Bi3Rh2Ca3 in Cmcm / r2SCAN+rVV10 / minimum swap energy ΔE_swap over pairs of unlike atoms 1.80 eV
Ga2Si2O7 in P21/c / hybrid DFT (HSE06) / calculated band gap E_g 5.83 eV
NaAu9Zn3 in C2/m, (001) surface / RPBE / E_ad of H using RPBE 0.34 eV
Mg3La4O9 in Cc / a fit to the RPA's screening (on r2SCAN's bands) / inverse screening length 1.38 Å⁻¹
Sc15ZrMo8O48 in P1 / DFT (r2SCAN) / bulk modulus B_0 185 GPa
CuAu-ordered AlCuSe2 / an optimally tuned hybrid (PBE-based, with a spin-orbit correction) / calculated difference between the minimum direct gap and the fundamental gap with the optimally tuned hybrid functional 0.00 eV
(1 0 -1) TaSe3 surface in P21/m / r2SCAN+rVV10 / γ_surf 0.20 J/m²
PdHf in Pm-3m / DFT (r2SCAN) / bulk modulus B_0 163 GPa
stannite-type ZnAg2GeS4 / DFT (r2SCAN) / theoretical density 4.67 g/cm^3 / E_compound − E_competing phases 30 meV atom⁻¹ / atomisation energy per atom 3.32 eV/atom [experimental value: ZnAg2GeS4 (tetragonal): density = 4.6799 g/cm³ (calculated from X-ray cell)]
Au4Ta3 in I4/mmm / DFT (r2SCAN) / theoretical density 18.11 g/cm^3 / E_compound − E_competing phases 65 meV atom⁻¹ / atomisation energy per atom 5.43 eV/atom / density of states at the Fermi level 0.70 per eV per atom
(11-20) Sn3CuZr5 surface in P63/mcm / DFT (r2SCAN) / γ_surf 1.69 J/m²
(2 1 0) FeB-type MnB surface in Pnma / DFT (r2SCAN) / H adsorption energy (r2SCAN) -0.55 eV / S adsorption energy (r2SCAN) -1.88 eV / difference in adsorption energies (H minus S) at the r²SCAN level 1.33 eV
BiSc6Se4 in Cmcm / r2SCAN+rVV10 / crystal elongation from the Wulff construction 1.24 / equilibrium crystal shape (ECS) flatness 1.01 / area fraction of the dominant facet family in the Wulff shape 51 % / surface energy weighted by Wulff facet area fractions 0.873 J/m² / energy of formation for a particle 5 nanometres in size -1.337 eV/atom / particle sphericity from the Wulff construction 0.87
Li2TeO3 in C2/c / r2SCAN+D4 / bulk modulus B_0 25 GPa
(3 1 -2) Au2HgGeSeS3 surface in Cm / DFT (r2SCAN) / γ_surf 0.24 J/m²
(0001) Ni9NbSc2 surface in P63/mmc, slab: large / RPBE / E_ad of H using RPBE -0.766 eV / RPBE adsorption energy of CO -1.97 eV / RPBE adsorption energy of H relative to that of CO 1.21 eV